DFT results

crystal, space group, system, functional, remark, result
tetragonal nickel zirconium phosphide NiZrP2, P4/nmm, -, r2SCAN meta-GGA, -, density of states within about 0.2 eV of the Fermi level 0.388 states/eV per atom
tetragonal intermetallic Ti5Mn4Co(110) slab, P4/mmm, d_slab = 6.2 Å, r2SCAN meta-GGA, doubtful, density of states within about 0.2 eV of the Fermi level 0.962 states/eV per atom; spin polarisation near the Fermi level -31.56 %; largest spin moment on one atom 3.327 μB
cubic vanadium manganese arsenide VMn2As(110) slab, Fm-3m, d_slab = 4.0 Å, r2SCAN meta-GGA, doubtful, density of states within about 0.2 eV of the Fermi level 0.422 states/eV per atom; spin polarisation near the Fermi level -28.83 %; largest spin moment on one atom 3.375 μB
monoclinic tantalum palladium telluride TaPdTe2, P21/c, "2D sheet, number of layers: 1", vdW-DF3-opt2, -, density of states within about 0.2 eV of the Fermi level 0.509 states/eV per atom
monoclinic intermetallic NbW4(100) slab, C2/m, d_slab = 6.5 Å, r2SCAN meta-GGA, -, density of states within about 0.2 eV of the Fermi level 1.002 states/eV per atom
monoclinic intermetallic Zr2Ni7, C2/m, -, HSE06 hybrid DFT, -, density of states within about 0.2 eV of the Fermi level 0.513 states/eV per atom
hexagonal intermetallic Mg6RhBi2, P-62m, -, DFT (PBEsol), doubtful, density of states within about 0.2 eV of the Fermi level 0.278 states/eV per atom
monoclinic intermetallic TiAl6(100) slab, C2/m, d_slab = 9.5 Å, HSE06 hybrid DFT, -, density of states within about 0.2 eV of the Fermi level 0.428 states/eV per atom